Crystal  Symmetry  System  Functional  Remark  Result
ZrB2  P6/mmm  W diffusion by exchange with a vacancy, on Zr's site, paired with a vacancy of Zr  PBEsol on r2SCAN geometries  not checked against measurements; activation energies built on it missed their lab check  migration barrier within the (001) plane 7.05 eV; upper limit on the migration energy for diffusion in all three dimensions 8.63 eV; maximum saddle-point energy of the dopant-moving jumps, with the lowest dopant–vacancy pair as zero 7.05 eV
MgPt5P  P4/mmm  r2SCAN structure  r2SCAN  -  (ρ₀λ)_a, constant mean free path 15.4 ×10⁻¹⁶ Ω m²; resistivity–mean free path product for transport along c, constant-λ approximation 14.6 ×10⁻¹⁶ Ω m²; ρλ product (constant mean free path, from the direction-averaged conductivity) 15.1 ×10⁻¹⁶ Ω m²
w-AlN(0001) capacitor (Au(111) electrodes, shorted, V = 0)  -  8 cation planes thick, fcc Au strained to fit the film, abrupt single-domain model, at the interface that the polarization points away from  r2SCAN+rVV10  not checked against measurements; the electrode is strained by up to 6.6%  areal density of N(film)–Au(electrode) contacts 12.0 per nm²; shortest contact distance between film N and electrode Au atoms 2.15 Å; average N–Au contact length (N in the film, Au in the electrode) 2.15 Å
amorphous In-Ga-Zn oxide (In:Ga:Zn = 2:1:3)  -  O atom (neighbours Zn at 1.94 Å (which has 4 O), In at 2.15 Å (5 O), Zn at 2.16 Å (5 O), In at 2.24 Å (5 O); 3.34 Å from the defect) at an O vacancy holding one H (charge +1; as H on metal; the missing O was bonded to 1 In and 2 Zn; nearest metals Zn at 2.0 Å, Zn at 2.2 Å, In at 2.5 Å, Zn at 3.0 Å and In at 3.1 Å)  r2SCAN  not checked against measurements; a learned potential made the glass; without the cell's charged background, about 0.2 eV higher per unit of positive charge; with the core hole its sign may differ  initial-state O 1s core-level shift (CLS) from the mean O binding energy in the defect-free film -0.13 eV; O 1s binding energy shift in the initial-state approximation, relative to the same atom without the defect -0.72 eV
CCH2CH2C adsorbed on Ir(211)  -  -  rev-vdW-DF2  -  shortest C-Ir distance (adsorbate C, surface Ir) 1.93 Å; longest C–C bond in the adsorbed species 1.55 Å; longest C-H bond length in the adsorbate 1.11 Å
NaCl-type AlN with Cr substituting 8.33% of the cations  -  stress-free, one quasi-random Al44Cr4N48 cell  r2SCAN  not checked against measurements; an electronic state is unsure  cell length a 4.051 Å
hexagonal GaN  -  substitutional Zn on the Ga site (Zn_Ga), charge 0, spin 1/2, about Cs symmetry, nucleus: Ga with 4 N at 1.93 to 1.95 Å, 1.94 Å from the atom with the most spin, mean of 2 alike  DD-PBE0 on HSE06 geometries  the isotropic part lacks core polarization  ⁶⁹Ga isotropic hyperfine coupling -78.7 MHz; b(⁶⁹Ga) (axial hf term, A∥ = a + 2b) 1.98 MHz
the gas-phase ion-pair formation e⁻ + BaO → Ba⁺ + O⁻ + e⁻  -  -  ωB97M-V//ωB97X-D3(BJ)  not checked against measurements  thermochemical threshold Eth(0 K) 9.33 eV
amorphous 1:1:2 indium-gallium-zinc oxide  -  O atom (bonded to 3 In and 1 Zn; 3.52 Å from the defect) at an O vacancy (charge +2; the missing O was bonded to 2 In and 2 Zn; nearest metals In at 2.0 Å, Zn at 2.4 Å, In at 2.5 Å, Zn at 3.2 Å and Zn at 3.3 Å)  r2SCAN  such values missed their lab check; a learned potential made the glass; includes a lasting rearrangement of the glass  electric quadrupole coupling constant C_Q of the O-17 nucleus -2.43 MHz; EFG asymmetry parameter η 0.39
CH3CCH* → CH3CC* + H* step on the Si-terminated IrSi(011) slab (axes b < a < c)  -  -  optB88-vdW//rev-vdW-DF2  the same calculation in rev-vdW-DF2 missed its lab check  reaction barrier measured from the adsorbed reactant 1.31 eV; ETS relative to the gas-phase reactant -0.67 eV
amorphous SiO2 surface bearing 4.1 OH groups per nm²  -  bis(cyclopentadienyl)dihydridomolybdenum adsorbed on a full inhibitor layer of bis(dimethylamino)dimethylsilane (bound by SiMe2(NMe2)2 + H* → SiC4H12N* + C2H7N; 2.1 per nm²), 1.45 nm² cell  optB88-vdW//r2SCAN+rVV10  not checked against measurements; one patch of a glass that a learned potential made; the slab has a lower form  molecular adsorption energy (negative if bound) -1.09 eV
cleavage of the Ge–S bond by aqueous OH⁻ in the GeH2(OH)-SGeH3 cluster model of GeS2  -  3 further explicit waters, etchant at 1 mol/L, associative path  ωB97M-V/SMD//B3LYP-D4  this method missed its lab check  gas-phase electronic energy term in the Gibbs free energy barrier ΔG‡ at 25 °C -87.1 kJ mol⁻¹; continuum solvation contribution to the Gibbs energy of activation at 25 °C 66.6 kJ mol⁻¹; ΔZPE term of the free-energy barrier ΔG‡ at 25 °C 4.0 kJ mol⁻¹; thermal correction to ΔH‡ at 25 °C (ZPE not included) -2.7 kJ mol⁻¹; contribution of the entropy of activation to ΔG‡ at 25 °C (−TΔS‡) 59.5 kJ mol⁻¹
otherwise clean GaAs(001)-c(4×4)α  -  reaction AsH3(g) + CH3* → AsH2* + CH4(g) (exchange with a surface group; the molecule's H atom bonds to the surface group's C atom, and the rest of the molecule stays on the surface) at a surface Ga atom, a neighbouring As bears H, the dimer is the middle one of its block, 1.28 nm² cell  rev-vdW-DF2//r2SCAN+rVV10  not checked against measurements  ΔE_ads before reaction (negative if bound) -0.43 eV; energy of the separated products relative to the separated reactants -0.12 eV; E(adsorbed products) − E(separated reactants), before desorption -0.26 eV; energy required to desorb the gaseous product 0.14 eV
intergranular diffusion of Ag in fcc Au along the (321)[-111] symmetric tilt CSL boundary (Σ7)  -  -  r2SCAN  this method missed its lab check  energy of substitutional Ag relative to the lowest-energy Ag configuration there 0.00 eV; energy of the Ag–vacancy complex on Au sites above the most stable Ag configuration there 0.31 eV; relative energy of the Ag interstitial or interstitialcy, referenced to the most stable Ag state there 0.64 eV
amorphous In-Ga-Zn oxide (In:Ga:Zn = 1:1:4)  -  O atom (bonded to 1 In, 1 Ga and 2 Zn; 3.58 Å from the defect) at interstitial H (charge -1; as a hydroxyl; nearest metals Zn at 2.4 Å, Zn at 2.4 Å, Ga at 3.1 Å, In at 3.4 Å and Ga at 3.4 Å)  LAK on r2SCAN geometries  such values missed their lab check; a learned potential made the glass; metals trap two of the electrons, and in HSE06 such forms are almost never as stable as charge +1  electric quadrupole coupling constant C_Q of the O-17 nucleus -2.56 MHz
clean Ru(0001) single-crystal surface  -  ordered monolayer of the phosphonic acid C11H26NO3P (R-PO(OH)2 → RPO3H* + ½ H2, R = 11-aminoundecyl), 3.17 molecules per nm², 1 per cell  r2SCAN+rVV10 on rev-vdW-DF2 geometries  this kind of calculation missed its lab check; such changes were mostly too negative  coating-induced work function change -2.63 eV